In2 Mg6 Zn1 (space group P-62m), neutral In_Mg (13-fold site), simulation box of 27 atoms by TM → electronic density of states near the Fermi level (within about 0.4 eV) 0.402 states/eV per atom
ordered Sn0.375Ge0.625 (space group P-4m2) by optPBE-vdW → electronic density of states near the Fermi level (within about 0.4 eV) 0.089 states/eV per atom